DFT results

At the r²SCAN+rVV10 level, a neutral Ca atom on In's site in clean InN(0001)-(2×2) surface with In adatoms (in-plane supercell area 1.30 nm²) (remark: includes a rearrangement of the surface; its electronic state is in doubt; the polar slab has an unscreened field; the reference's carrier lies at the surface, so it depends on that one's depth) shows a d̄_Ca-host, fifth atomic layer of 2.34 Å.